First-principles data

With PET-OMAD-S+D3(BJ) (machine-learned potential), we obtain for a two-dimensional (2D) nanosheet of Bi₅SbS₃Te₆ in Cm (2 ML) an energy of cleavage of 0.64 J/m^2. Calculations on a neutral Ag vacancy (next to 2 Ag, 4 Cu, 2 Ni and 4 Sn) in Ag2Cu3NiSn2 in Pm (32-atom cell) with r2SCAN meta-GGA yield a DOS within ~0.4 eV of EF of 0.377 states/eV per atom. With r2SCAN meta-GGA, we obtain for a neutral Y interstitial in Y3Pt4Ge4 in C2/m (33-atom cell, from the pure elements) an E_form of 2.28 eV. Calculations on a substitutional phosphorus impurity at the nitrogen site (4-fold site) in SrHf₂N₃ in C2/m (1 in every 15 substituted) with SG4 yield a DOS within ~0.4 eV of EF of 0.265 states/eV per atom. Calculations on the (110) surface of MgCdSSe in P4/mmm (film 13.6 angstroms in thickness) with DFT (PBEsol) yield a work function Φ of 4.91 eV. With DFT-LDA, we obtain for a substitutional platinum impurity at the iridium site in CaIrO₃ (calcium iridate) in P6₃22 (1 in every 6 substituted) a DOS within ~0.4 eV of EF of 0.387 states/eV per atom. With HISS, we obtain for Sr₄SbBr₅ in C2/m a calculated direct band gap of 2.392 eV and an orientationally averaged effective hole mass (harmonic average) of 0.620 mₑ. With HISS, we obtain for a substitutional tin impurity at the indium site (site 1 of 3) in Sr₅In₃ in Fmmm (1 in every 12 substituted) a DOS within ~0.4 eV of EF of 0.706 states/eV per atom. Calculations on a two-dimensional (2D) nanosheet of InGaSe₂ in Pmma (2 ML) with r2SCAN+D4 yield a calculated energy gap of 1.67 eV. With PET-OMat-S (machine-learned potential), we obtain for a substitutional silver impurity at the copper site in SrCu₂O₃ in Cmmm (1 in every 12 substituted) a substitution energy of 1.21 eV. With HSE06 hybrid DFT, we obtain for a substitutional iridium impurity at the ruthenium site (next to 3 Pt and 9 Ru) in Ru₅Pt in P6̄2m (1 in every 30 substituted) a DOS within ~0.4 eV of EF of 0.713 states/eV per atom. Calculations on Ca₂Ag in Pnma with DFT (PBEsol) yield a bulk modulus B of 26 GPa. With HSE06 hybrid DFT, we obtain for a neutral cobalt-on-molybdenum antisite (next to 2 Co, 8 Mo and 2 Pt) in Mo₆CoPt in P4/mmm (cell size N_atoms = 32) a DOS within ~0.4 eV of EF of 0.724 states/eV per atom. Calculations on ZnCdMnNbO₆ in P1 with r2SCAN+rVV10 yield a V/N of 11.2 Å³ per atom. Calculations on a substitutional antimony impurity at the platinum site in A15 V₃Pt in Pm3̄n (1 in every 8 substituted) with HSE06 hybrid DFT yield a substitution energy of 0.77 eV. With PET-OMat-S (machine-learned potential), we obtain for RhAlIn₂ in Pnma a maximum zone-centre phonon frequency ω_max of the modelled cell of 274.5 1/cm and an alloy formation enthalpy from the Pnma parent compounds RhIn₃ and RhAl₃ of 108.9 meV atom⁻¹. With r2SCAN meta-GGA, we obtain for a neutral As vacancy in GaAl3P2As2 in Amm2 (32-atom cell) a M_tot per cell of 0.998 μ_B and a maximum site-projected spin moment of 0.070 μ_B. With MACE-MPA-0 (machine-learned potential), we obtain for Ti₂CO in I4₁/amd a heat of formation of -1.86 eV/atom. With DFT (PBEsol), we obtain for K2HfH2F4 in Amm2 a heat of formation of -2.38 eV/atom. With HSE12, we obtain for a substitutional tantalum impurity at the niobium site (site 1 of 2) in Nb₄W₅Mo in P4/mmm (25% Ta-doped) a DOS within ~0.4 eV of EF of 0.461 states/eV per atom. With r2SCAN meta-GGA, we obtain for Ti substituting for V in Nb2VAu2 in I4/mmm (1 in 5) a DOS within ~0.4 eV of EF of 0.711 states/eV per atom. With mBEEF, we obtain for a substitutional cadmium impurity at the silver site (site 2 of 2) in MgAg₂AsS₄ in I4̄ (1 in every 8 substituted) (remark: doubtful: it includes the strain energy of another functional's geometry) a substitution energy of -1.25 eV. With PET-OMat-S (machine-learned potential), we obtain for a neutral lanthanum-on-yttrium antisite (site 4 of 5) in LaY₁₄Zr in P4/mmm (supercell size: 32 atoms, reference: pure elements) an E_form of 0.04 eV. Calculations on the (010) surface of GeSi₃C₃Sn in Amm2 (film 13.8 angstroms in thickness) with HSE06 hybrid DFT yield a work function Φ of 4.93 eV. Calculations on a substitutional tellurium impurity at the sulfur site in RbCrS₂O₈ in P3̄ (1 in every 6 substituted) with DFT (PBEsol) yield a M_tot per cell of 9 μ_B and a maximum site-projected spin moment of 2.437 μ_B. With r2SCAN+SOC, we obtain for L12 TiPt₃ a DOS within ~0.4 eV of EF of 0.639 states/eV per atom. Calculations on Cd substituting for Ti in Ti2AlC MAX phase in P63/mmc (1 in 16) with BEEF-vdW yield a DOS within ~0.4 eV of EF of 0.485 states/eV per atom. With HSE06 hybrid DFT, we obtain for the (010) surface of Pt₂AuZn₆ in C2/m (film 3.8 angstroms in thickness) a DOS within ~0.2 eV of EF of 0.259 states/eV per atom. Calculations on La₃IrO₇ in Cmcm with MACE-MPA-0 (machine-learned potential) yield a V/N of 14.7 Å³ per atom. Calculations on InTeS₂ in R3̄m with HSE06 hybrid DFT yield a DOS within ~0.2 eV of EF of 0.283 states/eV per atom and a Fermi velocity averaged over the Fermi surface of 6.393 10⁵ m/s. Calculations on the (100) surface of Ti₅In₂Bi in I4/mmm (film 4.2 angstroms in thickness) with r2SCAN meta-GGA yield a work function Φ of 4.06 eV. Calculations on CoAl2TeO8 in Cmmm with PET-OMat-S (machine-learned potential) yield an arithmetic mean of the Voigt and Reuss shear moduli of 103.4 GPa, a VRH-averaged elastic modulus E of 261.9 GPa, a polycrystalline Poisson's ratio ν (Hill average) of 0.267, a longitudinal acoustic velocity (polycrystalline average) of 7.880 km/s, a transverse wave speed cT in a polycrystalline solid of 4.445 km/s and a θD^el of 689.2 K.